Crystal & Symmetry & Method & Width of hyperbolic range [eV] & Mean interband ε2 from 800 to 2500 nm \\
\hline
Ag$_4$Ge$_2$Te$_5$ & R$\bar{3}$m & r2SCAN+rVV10 & 0.00 & 22 \\